Calculations on W substituting for Ga (WGa) in luzonite-type Ga0.75Al0.25As (chemically ordered alloy) with DD-RSH-CAM yield a nearest-neighbour distance dNN of W (neighbour: As), charge +1 of 2.46 Å, an off-center displacement of W (charge state +1) of 0.01 Å, a nearest-neighbour distance dNN of W (neighbour: As), charge 0 of 2.44 Å, an off-center displacement of W (charge state 0) of 0.01 Å, a nearest-neighbour distance dNN of W (neighbour: As), charge -1 of 2.43 Å and an off-center displacement of W (charge state -1) of 0.02 Å.